DFT results

Calculations on a (010)-oriented orthorhombic C5Ta3W2 surface (#71) (8.8 Å thick) with rMS-RPBEl yield a work function of 3.66 eV.
Calculations on a (100)-oriented orthorhombic Ag4Ge2Sr surface (#65) (8.8 Å thick) with PET-OMat-S (machine-learned potential) yield a surface energy of 0.79 J/m2.